First-principles data

| compound | space group | case | functional | result |
|---|---|---|---|---|
| CaNiAgGe | P4/nmm | (100) slab, 7.9 Å thick layer | DFT-PBEsol | density of states within about 0.2 eV of the Fermi level 0.414 states/eV per atom |
| Zr$_{2}$VCo$_{3}$ | R-3m | neutral $\mathrm{Vac_{V}}$, simulation box of 24 atoms | DFT-PBEsol | mean outward shift of the defect site's first shell of neighbours 0.011 Å; largest shift of a host atom 0.050 Å |